r2SCAN meta-GGA gives the Sn atom at the Cu/Ta₂N coincidence interface with Cu(111) parallel to Ta-terminated trigonal Ta₂N(0001) (substitution at the most open Cu site, coverage one solute per 0.72 nm², 13 and 9 surface cells matched, relative rotation 13.9°, Ta₂N strained -1.2% and -1.2%) (remark: not checked against measurements; an idealized interface, with no sites tried inside the Ta2N) an E_seg relative to a substitutional site in bulk Cu (negative if bound) of -0.03 eV.